First-principles data

HCOOH* decomposition to COOH* + H* over Rh(211) in the presence of coadsorbed ethylcyclopentadienyl (EtCp) at 1.7 nm⁻², 1.78 nm² cell
functional: r2SCAN+rVV10//rev-vdW-DF2
remark: not checked against measurements; the slab's lower magnetic state isn't used
reaction energy for separately adsorbed reactants and products: -0.77 eV

CH2CH* + O* → CH2C* + OH* on Ir(100)
functional: rev-vdW-DF2
remark: not checked against measurements
reaction energy for separately adsorbed reactants and products: -0.24 eV